We ran LDA on orthorhombic Ta4Pd3Pt3 in Cmmm, orthorhombic (remark: doubtful: it includes the strain energy of another functional's geometry) and found that its mixing energy relative to Ta2Pd3 and Ta2Pt3 in the I4/mmm structure is -8.593 meV/atom.